formula; symmetry; theory; atomic volume [Å^3/atom]
TiIrCoIn; F-43m; DFT (PBEsol); 14.7
MgZr2N; R3m; r2SCAN meta-GGA; 18.2